Simulation summary

| crystal | symmetry | case | functional | remark | result |
|---|---|---|---|---|---|
| GaAl3As4 | Cm, No. 8 | +3% shear, axes [001] and [010] | GLLB-SC | - | hole mass (harmonic mean over directions) 0.288 m_e |
| LaY5Al2O12 | Cm, No. 8 | +1.12% shear, axes [001] and [010] | GGA-PBEsol | doubtful | hole mass (harmonic mean over directions) 1.946 m_e |
| Mg3CdHgSSe4 | Pm, No. 6 | +2.4% biaxial strain in (001), no Poisson relaxation | GGA-PBEsol | - | hole mass (harmonic mean over directions) 0.238 m_e; energy relative to the unstrained cell 10.31 meV/atom; mean in-plane stress, positive in tension 2.570 GPa |
| La2NAs | P3m1 | - | GGA-PBEsol | - | hole mass (harmonic mean over directions) 0.829 m_e |
| GaBNP | P-6m2, No. 187 | under biaxial strain of +0.5% in the (0001) plane | r²SCAN+rVV10 | - | hole mass (harmonic mean over directions) 0.266 m_e |
| In3Al2GaP3As3 | Cm, No. 8 | -3% [001] uniaxial strain, lateral dimensions fixed | GLLB-SC | - | hole mass (harmonic mean over directions) 0.245 m_e |
| Mo4SeTe7 | Pm, No. 6 | under biaxial strain of -1.5% in the (001) plane | GLLB-SC | doubtful | hole mass (harmonic mean over directions) 0.785 m_e |
| ScIn3O6 | R3, No. 146 | - | GGA-PBE | doubtful | hole mass (harmonic mean over directions) 1.981 m_e |